Simulation summary

compound	symmetry	system	functional	result
Sn2SeS3	R-3m	+2.4% biaxial strain in the (0001) plane, other dimensions held	r2SCAN meta-GGA	E(ε) − E(0) 8.792 meV per atom; mean in-plane stress σ∥ (positive = tensile) 2.268 GPa
rocksalt aluminium nitride	-	-1.2% isotropic strain within the (001) plane	r2SCAN meta-GGA	E(ε) − E(0) 3.940 meV per atom; mean in-plane stress σ∥ (positive = tensile) -6.564 GPa
MgCdS2	P-4m2, No. 115	-2.4% isotropic strain within the (001) plane	PBEsol+D3(BJ)	E(ε) − E(0) 3.999 meV per atom; mean in-plane stress σ∥ (positive = tensile) -1.192 GPa
chalcopyrite ZnSiP2	I-42d	+1.6% uniaxial strain along [100]	DFT (PBEsol)	E(ε) − E(0) 1.498 meV per atom; stress along the uniaxial loading direction (positive for tension) 1.670 GPa
Ga2AlN3	I-4m2	+1.6% uniaxial strain along [110], other dimensions held	DFT (PBEsol)	E(ε) − E(0) 2.337 meV per atom; stress along the uniaxial loading direction (positive for tension) 4.411 GPa
In3GaAl2N6	P3m1, No. 156	-1.2% isotropic strain within the (0001) plane	AM05	E(ε) − E(0) 3.806 meV per atom; mean in-plane stress σ∥ (positive = tensile) -3.866 GPa
LiSrP	P-6m2, No. 187	biaxially strained by +2.4% in the (11-20) plane, cell otherwise fixed	DFT-LDA	E(ε) − E(0) 8.483 meV per atom; mean in-plane stress σ∥ (positive = tensile) 2.649 GPa
reidite (zirconium(IV) silicate)	I4_1/a, No. 88	+0.8% isotropic strain within the (001) plane	rigid-ion Morse (force field)	E(ε) − E(0) 2.390 meV per atom; mean in-plane stress σ∥ (positive = tensile) 4.748 GPa
LaIrH6	R-3m, No. 166	biaxially strained by +2.4% in the (11-20) plane, cell otherwise fixed	r2SCAN meta-GGA	E(ε) − E(0) 5.636 meV per atom; mean in-plane stress σ∥ (positive = tensile) 3.809 GPa
4H-ZnS	P63mc	+2.4% uniaxial strain along [11-20], other dimensions held	DFT-LDA	E(ε) − E(0) 4.389 meV per atom; stress along the uniaxial loading direction (positive for tension) 3.032 GPa
beta-Ga2O3	C2/m	-0.8% uniaxial strain along [100]	r2SCAN meta-GGA	E(ε) − E(0) 0.389 meV per atom; stress along the uniaxial loading direction (positive for tension) -1.264 GPa
Pb4Cd2S3Se3	C2/m, No. 12	uniaxially strained by +2.25% along [010]	DFT (PBEsol)	E(ε) − E(0) 2.586 meV per atom; stress along the uniaxial loading direction (positive for tension) 1.470 GPa
Sb4Se4TeS	P2/m, No. 10	-1.5% isotropic strain within the (001) plane	rVV10	E(ε) − E(0) 3.258 meV per atom; mean in-plane stress σ∥ (positive = tensile) -1.232 GPa
2H-elemental silicon	-	biaxially strained by +2% in the (11-20) plane, cell otherwise fixed	SCC-DFTB (tight binding)	E(ε) − E(0) 11.97 meV per atom; mean in-plane stress σ∥ (positive = tensile) 4.530 GPa
rock-salt MgSe	Fm-3m	+4.5% biaxial strain in the (110) plane	SCAN	E(ε) − E(0) 34.33 meV per atom; mean in-plane stress σ∥ (positive = tensile) 5.747 GPa
Zn2TeSe	Cm, No. 8	+0.8% isotropic strain within the (001) plane	Stillinger-Weber (force field)	E(ε) − E(0) 0.417 meV per atom; mean in-plane stress σ∥ (positive = tensile) 0.254 GPa
dimagnesium silicate (Mg2SiO4)	Fd-3m, No. 227	-2.4% isotropic strain within the (001) plane	MACE-MPA-0+D3(BJ) (machine-learned potential)	E(ε) − E(0) 12.87 meV per atom; mean in-plane stress σ∥ (positive = tensile) -9.520 GPa
SrMg2Bi2	I4/mmm, No. 139	-2% isotropic strain within the (001) plane	PBEsol+D3	E(ε) − E(0) 5.934 meV per atom; mean in-plane stress σ∥ (positive = tensile) -1.692 GPa
GaAl3P2Sb2	R3m, No. 160	+2.4% shear, axes [11-20] and [1-100]	DFT (PBEsol)	E(ε) − E(0) 1.210 meV per atom; shear component of the stress tensor 0.762 GPa
burnt lime (CaO)	-	-3% isotropic strain within the (111) plane	r2SCAN meta-GGA	E(ε) − E(0) 21.26 meV per atom; mean in-plane stress σ∥ (positive = tensile) -8.225 GPa
VPd	Pmma, No. 51	+1.5% [100] uniaxial strain, lateral dimensions fixed	MACE-MPA-0 (machine-learned potential)	E(ε) − E(0) 2.558 meV per atom; stress along the uniaxial loading direction (positive for tension) 3.736 GPa
cubic BAs	F-43m	+3% uniaxial strain along [001]	GFN1-xTB (tight binding)	E(ε) − E(0) 9.045 meV per atom; stress along the uniaxial loading direction (positive for tension) 7.453 GPa
LaHfNbO6	P-31c, No. 163	biaxially strained by +1% in the (0001) plane, cell otherwise fixed	DFT (PBEsol)	E(ε) − E(0) 3.548 meV per atom; mean in-plane stress σ∥ (positive = tensile) 3.951 GPa
magnesite (MgCO3)	R-3c	-3% uniaxial strain along [1-100]	r2SCAN meta-GGA	E(ε) − E(0) 6.466 meV per atom; stress along the uniaxial loading direction (positive for tension) -7.195 GPa